crystal  symmetry  system  functional  remark  static dielectric constant κ
Li3CuCl4  R3m  -  PBEsol  -  5.1
BiCsHY  P3m1, trigonal  using the CsInBiH cell parameters  PBEsol  -  9.0
K2Se4TlV  I-42m, tetragonal  external pressure of 1.5 GPa  PBEsol  doubtful  14.5
CdSSeZn  P-4m2, tetragonal  using the MgZnSSe cell parameters  N12  -  9.2